Formula & Space group & Theory & Elastic constant C33 [GPa] & Elastic constant C44 [GPa] & Elastic constant C66 [GPa] & observed \\
\hline
hexagonal Be & #194 & MS2 & 378 & 182 & 153 & C33 = 336.4 GPa (single crystal, 298 K, adiabatic), C44 = 162.5 GPa (hcp, single crystal), C66 = 135.3 GPa (hexagonal) \\
monoclinic AgAuTe$_{4}$ & #13 & vdW-DF2 & 56.7 & 10.2 & 15.5 & - \\